Calculated properties

We ran RPBE on CaIn2P2 (P63/mmc) (using the SrIn2P2 cell parameters) (remark: without LO-TO splitting) and found that its top zone-centre optical mode is 261 cm^-1.

When NaCl-type tin monophosphide (uniaxially strained by -1.5% along [001]) is calculated with DFT-PBEsol (remark: without LO-TO splitting), the top zone-centre optical mode is 179 cm^-1.